DFT results

As4La8PSb3 (space group #139) (+4.5% [001] uniaxial strain, lateral dimensions fixed) was studied in GGA-PBEsol, where its strain energy equals 24.66 meV/atom and its tension-positive uniaxial stress equals 5.407 GPa.